Simulation summary

At the HSE level, La3NSe3 (C2/m) shows a calculated E_g (direct) of 2.38 eV and a calculated fundamental gap including spin–orbit effects of 2.22 eV. At the HSE level, Sr2UPuN4 (P2/m) shows a calculated E_g (direct) of 0.33 eV. At the HSE level, LaAu(CO3)2 (C2/c) shows a calculated E_g (direct) of 5.20 eV, a calculated fundamental gap including spin–orbit effects of 4.99 eV and a calculated spin-orbit-corrected direct band-gap energy of 4.99 eV. At the HSE level, botallackite (Cu2(OH)3Cl) shows a calculated E_g (direct) of 3.79 eV. According to HSE, (NH4)2Fe3(P2O7)2·2H2O (P21/c) has a calculated E_g (direct) of 4.01 eV. At the HSE level, RaSbO2At (Cmcm) shows a calculated E_g (direct) of 3.36 eV, a calculated fundamental gap including spin–orbit effects of 2.58 eV and a calculated spin-orbit-corrected direct band-gap energy of 2.94 eV. At the HSE level, CaEuBr4 (P2/m) shows a calculated E_g (direct) of 3.33 eV. At the HSE level, C11H18Cl2N4OPdS (P-1) shows a calculated E_g (direct) of 4.66 eV and a calculated fundamental gap including spin–orbit effects of 4.66 eV. According to HSE, K2Pt(CN)6 (P-31m) has a calculated E_g (direct) of 7.29 eV, a calculated fundamental gap including spin–orbit effects of 7.20 eV and a calculated spin-orbit-corrected direct band-gap energy of 7.20 eV. At the r²SCAN level, BaCe2CuS5 (barium cerium copper sulfide) (I4/mcm) shows a calculated E_g (direct) of 0.22 eV. According to HSE, Ba3Ca2Ge2N6 (C2/c) has a calculated E_g (direct) of 2.80 eV and a calculated fundamental gap including spin–orbit effects of 2.62 eV. At the r²SCAN+rVV10 level, (NH4)4P4S8·2H2O (Pbam) shows a calculated E_g (direct) of 3.03 eV.